Computed values

an O vacancy in the interface region of SiO2 on Si(001), model 3 (0.1 Å into the amorphous SiO2 from interface 1, total charge 0, reaction: Si-Si + NH3 → Si-NH2 + H-Si) was studied in r2SCAN (remark: one path at one site in one model; the bonds that change differ from those named; only H's modes are counted, with one too many at the saddle; not checked against measurements), where its zero-point correction to the forward barrier (with hydrogen) equals -0.057 eV, its zero-point correction to the forward barrier (with deuterium) equals -0.040 eV, its zero-point correction to the reverse barrier (with hydrogen) equals 0.091 eV, its zero-point correction to the reverse barrier (with deuterium) equals 0.064 eV, its zero-point correction to the reaction energy (with hydrogen) equals -0.148 eV and its zero-point correction to the reaction energy (with deuterium) equals -0.105 eV.